{"compound": "Al2Ni", "space_group": "Immm", "method": "PW91", "N(E) within ~0.2 eV of E_F [states/eV per atom]": 0.264, "average band velocity magnitude at E_F [10⁵ m/s]": 7.876}
{"compound": "IrMo", "space_group": "P-6m2", "method": "SCAN", "N(E) within ~0.2 eV of E_F [states/eV per atom]": 0.706, "average band velocity magnitude at E_F [10⁵ m/s]": 6.257}
{"compound": "Ge2Si2TaTi", "space_group": "C2", "method": "DFT (PBEsol)", "N(E) within ~0.2 eV of E_F [states/eV per atom]": 0.281}
{"compound": "HfVO4", "space_group": "Cmmm", "system": "(010) surface, 10.0 Å film", "method": "revPBE", "N(E) within ~0.2 eV of E_F [states/eV per atom]": 0.339, "maximum site-projected spin moment [Bohr magnetons]": 1.309}